Simulation summary

DFT (PBE) gives Nb2WRuO8 in Pmmm a volume per atom of 12 A^3/atom.
PBE+U gives Pb3ZrTi2O9 in P4mm (+1.5% biaxial strain in the (001) plane) a hole conductivity effective mass (directional harmonic mean) of 0.579 m₀.
revPBE predicts that CrAgSSe in #160 (remark: doubtful: it includes the strain energy of another functional's geometry) has a ΔH$_f$ of -0.3 eV/atom.
DFT (PBEsol) predicts that high tridymite (SiO$_2$) (uniaxial strain ∥ [0001]: +1.6%, transverse dimensions constant) has an average nearest-neighbour interatomic distance of 1.618 Å, a shortest bond length from O to its first coordination sphere of 1.617 Å and a maximum first-shell O–neighbour separation r$_{max}$ of 1.625 Å.
DFT (PBE) gives SnHfO$_4$ in #115 a ΔH$_f$ of -2.4 eV/atom.
HSE06@PBE gives a two-dimensional crystal of MoWS$_4$ (in-plane uniaxial ε = +2%, ⊥ shortest lattice translation) a calculated minimum direct energy gap of 2.171 eV.
DFT (PBE) gives KNbH3 in Pm-3m (+2% biaxial strain in the (111) plane, other dimensions held) a lowest optical phonon frequency at Γ (imaginary shown as negative) of 164.0 cm-1.
DFT (PBEsol) predicts that Ga$_4$Sb$_3$Bi in #25 has a ΔH$_f$ of -0.1 eV/atom.
DFT (PBEsol) predicts that NbZrPb$_2$O$_6$ in #123 (-1.5% [110] uniaxial strain) has an average Poisson strain of 0.550 %.
DFT (r2SCAN) predicts that Sr4RuFeO8 in Cmmm has a magnetic moment of 0.0 Bohr magnetons per atom.
DFT (PBE) predicts that cubic perovskite ZrSrO$_3$ has a cell length a of 4.175 Å, a density of 5.176 g/cm^3, an average nearest-neighbour interatomic distance of 2.260 Å and a minimum pair distance r$_{min}$ around Zr sites of 2.087 Å. When it is measured, a = 4.154 Å (cubic perovskite) and the density is 5.48 g/cm³ (cubic perovskite, pycnometry).
WC gives Al$_3$Co in #123 (+2.4% [100] uniaxial strain) a calculated VBM–CBM gap of 0.0 eV.
PBE+D3(BJ) predicts that Pt$_2$VSe$_4$Te$_2$ in #12 (-1.6% [010] uniaxial strain) has a near-Fermi-level density of states (DOS, window half-width ≈ 0.2 eV) of 0.533 states/eV per atom, a spin polarization near the Fermi level of 57.09 %, a maximum atom-resolved spin moment of 1.508 μB, an E$_{strain}$ of 1.356 meV per atom and a uniaxial stress (tension positive) of -1.286 GPa.
MACE-MPA-0 (machine-learned potential) predicts that ilmenite-type TiZnO$_3$ in #148 ((11$\bar{2}$0) biaxial strain, ε$_∥$ = +2.4%, ε$_⊥$ = 0) has an E$_{strain}$ of 13.68 meV per atom and a direction-averaged in-plane stress σ$_{ip}$ (positive for tension) of 8.034 GPa.
DFT (PBEsol) predicts that γ''-FeN (+2.4% equibiaxial strain in (001)) has a lowest optical phonon frequency at Γ (imaginary shown as negative) of 642.6 cm-1.
GLLB-SC gives Al$_4$PAs$_3$ in #8 (-2.25% equibiaxial strain in (001)) a m$_e$* of 0.34 m₀.
PET-OMAD-S (machine-learned potential) gives Hg2Zn2Se3Te in Pm a ΔH$_f$ of -0.4 eV/atom.
DFT (PBE) predicts that Mg2Zn3S3Se2 in R3m has a volume per atom of 23 A^3/atom.
LAK gives SnMn$_3$ in #194 (FM spin arrangement) a magnetic moment of 3.0 Bohr magnetons per atom.
DFT (PBEsol) predicts that ZnCdSiTe$_4$ in #40 has a ΔH$_f$ of -0.2 eV/atom.
DFT (PBE) predicts that NbTa in #65 (fixed TaW cell) has a near-Fermi-level density of states (DOS, window half-width ≈ 0.2 eV) of 1.332 states/eV per atom and an average electron speed at the Fermi level of 5.588 10⁵ m/s.
DFT (LDA) gives TiOHCl in #25 a magnetic moment of 0.2 Bohr magnetons per atom.
DFT (PBEsol) gives SnTi$_2$O$_6$ in #21 (remark: doubtful) a m$_e$* of 1.58 m₀.
DFT (r2SCAN) predicts that Cs2SnPCl in P-6m2 (lattice fixed to that of Cs2TiPCl) (remark: doubtful) has a near-Fermi-level density of states (DOS, window half-width ≈ 0.2 eV) of 0.406 states/eV per atom.